Computed values

r2SCAN gives Ag2SiSeTe2 in Cmc21 ((100) biaxial strain, ε∥ = +1.6%, ε⊥ = 0) a hole mass (harmonic mean over directions) of 0.611 m_e, an energy relative to the unstrained cell of 4.508 meV/atom and a mean in-plane stress, positive in tension of 1.567 GPa. r2SCAN predicts that MgCd2Zn2O5 in P1 (ε_biax = -1% in the (001) plane) (remark: doubtful) has a hole mass (harmonic mean over directions) of 0.616 m_e. rSCAN gives LaFCl2 in R3m (+0.5% [1-100] uniaxial strain) a hole mass (harmonic mean over directions) of 1.314 m_e. r2SCAN+D3(BJ)-ATM gives C10H6Se2 in P-1 (at 0.5 GPa) a hole mass (harmonic mean over directions) of 1.950 m_e. BLYP+D3(BJ) gives Mg2SnTe4 in I-42m a hole mass (harmonic mean over directions) of 0.645 m_e, a shear modulus (Hill average) of 11.82 GPa, a Young's modulus (Hill average) of 31.13 GPa, an elastic constant C11 of 35.73 GPa and an elastic constant C12 of 18.63 GPa. GAM gives Na2H4InO4F in P4/nmm (remark: doubtful) a hole mass (harmonic mean over directions) of 4.355 m_e. r2SCAN predicts that MgScAlTe4 in I-4 (+0.5% [110] uniaxial strain) (remark: doubtful) has a hole mass (harmonic mean over directions) of 0.985 m_e. r2SCAN+D3(BJ) predicts that Ge3Cl8 in F-43c (remark: doubtful) has a hole mass (harmonic mean over directions) of 4.976 m_e.